First-principles data

At the transition-state theory on rev-vdW-DF2//r2SCAN+rVV10 (no better than guessing on published processes) level, the initial uptake of HfCl4 after the inhibitor bis(dimethylamino)dimethylsilane (100 Pa; a layer with a one-molecule gap in each cell wherever it stays) on uncovered Cu(111) compared with hydroxyl-covered monoclinic ZrO₂(-111), bridging OH density 4.5 nm⁻² (partial pressure of the precursor: 10 Pa) (remark: this method missed its lab check on sticking probabilities; first steps on ideal surfaces, not a film's selectivity; the limits are for a further step that takes 1 s or no time; this approach missed its lab check on selectivity; uptake on ZrO2 may be too high) shows a lower limit of log10 of the uptake-rate ratio Cu(111)/ZrO₂ at 150 °C of -8.8 and an upper limit of the common logarithm of the uptake rate on Cu(111) divided by that on ZrO₂, 150 °C of 0.0.